## BaSrCu2O4 (P-1)
DFT (r2SCAN) results
remark: doubtful: it includes the strain energy of another functional's geometry
mixing enthalpy with respect to Cmcm SrCuO$_2$ and Cmcm BaCuO$_2$: 14.49 meV per atom